Simulation summary

HSE06 predicts that the sulfur–boron complex (S_Ge–B_Ge) in diamond-cubic germanium (at the measured lattice, charge 0, spin 1/2, about Cs symmetry, nucleus: Ge with 4 Ge at 2.44 to 2.45 Å, 3.95 Å from the atom with the most spin) (remark: the isotropic part lacks core polarization) has a smallest-magnitude principal value of the ⁷³Ge hyperfine tensor of -18.2 MHz, a ⁷³Ge hyperfine principal value A_2 (ordered by magnitude) of -18.9 MHz and a ⁷³Ge principal hyperfine coupling constant (largest in magnitude) of -24.2 MHz.

HSE06 gives the gallium–gallium complex (Ga_Si–Ga_Si) in zinc-blende Si₀.₅Ge₀.₅ (an ordered alloy, charge -1, spin 1/2, about C2v symmetry, nucleus: Ge with 2 Si at 2.37 Å and 2 Ga at 2.44 Å, with the most spin) (remark: the cell is far too small for this state; the isotropic part lacks core polarization) a smallest-magnitude principal value of the ⁷³Ge hyperfine tensor of 9.75 MHz, a ⁷³Ge hyperfine principal value A_2 (ordered by magnitude) of 10.1 MHz and a ⁷³Ge principal hyperfine coupling constant (largest in magnitude) of -12.1 MHz.

HSE06 gives the germanium–calcium complex (Ge_Al–Ca_Al) in α-alumina [R3̄c] (charge -1, spin 1/2, about C3 symmetry, nucleus: Ge with 6 O at 2.02 to 2.05 Å, part of the defect and with the most spin) (remark: this charge is never the stable one; the isotropic part lacks core polarization) a smallest-magnitude principal value of the ⁷³Ge hyperfine tensor of -1601 MHz, a ⁷³Ge hyperfine principal value A_2 (ordered by magnitude) of -1601 MHz and a ⁷³Ge principal hyperfine coupling constant (largest in magnitude) of -1607 MHz.

HSE06 predicts that the gallium–gallium complex (Ga_Ge–Ga_Ge) in rutile germanium dioxide (charge 0, spin 1, about Cs symmetry, nucleus: Ge with 6 O at 1.82 to 1.93 Å, 1.93 Å from the atom with the most spin) (remark: the isotropic part lacks core polarization) has a smallest-magnitude principal value of the ⁷³Ge hyperfine tensor of 4.46 MHz, a ⁷³Ge hyperfine principal value A_2 (ordered by magnitude) of 4.69 MHz and a ⁷³Ge principal hyperfine coupling constant (largest in magnitude) of 5.01 MHz.